{"formula": "gas-phase proton-transfer reaction Ni(CH2CHCH2)2 + CH3SH → Ni(CH2CHCH2)(CH3S) + CH3CHCH2", "xc": "ωB97X-D3(BJ)", "newly formed Ni–S bond distance in product 1 [Å]": 2.11, "BO_Mayer(Ni–S) of the new bond in product 1": 0.85, "Hirshfeld atomic charge of nickel in product 1 [e]": 0.08, "length of the newly formed H–C bond in the second product [Å]": 1.10, "H–C Mayer bond order in the second product (new bond)": 0.96}